crystal & symmetry & system & method & result \\
\hline
ordered Cd$_{0.25}$Zn$_{0.75}$Sb$_2$ & P2$_1$, No. 4 & temperature: 600, bands: hse06, doping: 19 & r2SCAN's bands fitted to HSE06's (with spin-orbit coupling) & band gap E$_g$ used in the calculation (HSE06 including spin–orbit interaction, overlap counted as negative) 1.15 eV \\
LaCr$_3$O$_6$ & C2/m, No. 12 & temperature: 600 & r2SCAN+U & four-phonon contribution to the total scattering rate of heat-carrying phonons at 600 K (BTE, r2SCAN+U) 6.5 %; phonon mean free path at 50% cumulative lattice thermal conductivity at 600 K (BTE, r2SCAN+U) 11.0 nm \\
ZnCoRhO$_4$ & Imma, No. 74 & - & DFT-r2SCAN & ΔE$_f$ -1.3 eV atom⁻¹ \\
scandium oxide fluoride & P2$_1$/m, No. 11 & - & DFT-r2SCAN & mass density 3.87 g cm⁻³; decomposition energy (negative if stable) 30 meV/atom; cohesion energy 6.63 eV atom⁻¹ \\